Computed values

* TaTe2 (#166), under uniaxial strain of -3% in the [11-20] direction: LDA lowest optical phonon frequency at Γ (imaginary shown as negative) 111.2 cm^-1
* In3GaSe4 (Cm): PET-OMat-S+D3(BJ) (machine-learned potential) lowest optical phonon frequency at Γ (imaginary shown as negative) 35.52 cm^-1